DFT results

CsCl-type CoSi (space group Pm-3m, #221), uniaxial [001] strain of +1% by HSE06 hybrid DFT => lowest optical phonon at the zone centre (negative if imaginary) 273.9 cm⁻¹
MgSe (space group P4₂/mnm, #136), biaxially strained by -0.8% in the (100) plane by r2SCAN+D3(BJ) => lowest optical phonon at the zone centre (negative if imaginary) 25.11 cm⁻¹, mean electronic relative permittivity 4.087, long-wavelength refractive index (mean over directions) 2.022; vs measured: unstrained MgSe (phase not stated): refractive index 2.44 (at 589 nm); unstrained MgSe (rock-salt, Fm-3m): electronic permittivity 5.95